Simulation summary

Task: estimate the GGA-PBEsol result for MgCu$_2$SiS$_4$ (I-42m) (+1.5% (001) biaxial strain) (remark: without LO-TO splitting).
Answer: top optical phonon 490 cm-1